Crystal, Symmetry, Method, Result
hexagonal Hf5CuPb3, No. 193, r²SCAN, Hf–Cu nearest-neighbor distance 2.65 angstrom; Hf–Hf nearest-neighbor distance 2.93 angstrom; Hf–Pb nearest-neighbor distance 2.96 angstrom
Sr5Sb2O2, Ima2, r2SCAN+rVV10, E_f -2.04 eV/atom
cubic Rb6MgCl8, No. 225, HSE06, calculated min. direct gap 5.98 eV; calculated Eg^SOC 5.87 eV
Hf2MnAu, P4/mmm, r²SCAN, ρλ along the worst axis 60.5 ×10⁻¹⁶ Ω m²
orthorhombic AuScSnSe3, No. 62, r2SCAN+rVV10, calculated min. direct gap 1.03 eV; calculated Eg^SOC 0.05 eV
monoclinic Rb2TiI4Cl2, No. 12, HSE06, calculated E_gap 1.91 eV
triclinic C18H26CuN4O8S2, No. 2, r2SCAN+rVV10, mean N Bader volume 12.0 Å3; mean H Bader volume 5.5 Å3; mean Cu Bader volume 9.9 Å3; mean C Bader volume 9.5 Å3; mean O Bader volume 16.8 Å3; mean S Bader volume 5.1 Å3
monoclinic Na2CePaSe4, No. 10, r2SCAN+rVV10, Pa–Se nearest-neighbor distance 2.91 angstrom; Ce–Se nearest-neighbor distance 2.98 angstrom; Na–Se nearest-neighbor distance 2.99 angstrom
cotunnite-type ThS2, -, r2SCAN shifted to the HSE06 gap, refractive index along the a axis at 589 nm 3.05; refractive index along the b axis at 589 nm 3.10; refractive index for 589 nm light polarised parallel to the c-axis 3.07
CsFeIrO6, P312, r2SCAN+U, zz component of the O electric-field-gradient tensor in its principal axis system 9.12 ×10²¹ V/m²; (Vxx − Vyy)/Vzz at the O site 0.53; O quadrupolar coupling magnitude 5.65 MHz; highest-frequency O NQR line 1.62 MHz
orthorhombic BaPdPtGa3, No. 63, r²SCAN, real part of the dielectric function at 633 nm 1.5; imaginary part of the dielectric function at 633 nm 18
tetragonal BaMgTl, No. 129, r²SCAN, free-carrier plasma energy without interband screening 3.25 eV; minimum unscreened plasma energy over polarizations 1.09 eV; ħω of the lowest plasmon 9.36 eV; absorptance averaged over the solar spectrum in the opaque limit 48 %; T_lum (film thickness 10 nm) 33 %; width of the photon-energy range with hyperbolic dispersion 0.15 eV
orthorhombic Ca2ScAlS5, No. 36, r²SCAN, electron effective mass me* along the a direction 0.36 m0; electron effective mass along the c axis 0.74 m0; me* along b 2.3 m0
tetragonal Mg7Zn, No. 139, r²SCAN, elastic tensor component C11 58.3 GPa; elastic tensor component C12 27.2 GPa; elastic tensor component C13 39.6 GPa; elastic tensor component C33 44.9 GPa; elastic tensor component C44 30.9 GPa; elastic tensor component C66 27.6 GPa
orthorhombic LiEuO2, No. 62, r2SCAN shifted to the HSE06 gap, refractive index along the a axis at 589 nm 2.01; refractive index along the b axis at 589 nm 2.07; refractive index for 589 nm light polarised parallel to the c-axis 1.90
trigonal CaAgGaF6, No. 163, HSE06, calculated min. direct gap 4.62 eV; calculated Eg^SOC 4.53 eV